Computed values

DFT-r2SCAN run on M'-YTaO4 (P2/c) (remark: doubtful: it includes the strain energy of another functional's geometry) finished: energy relative to the P-4m2 structure = -240.1 meV/atom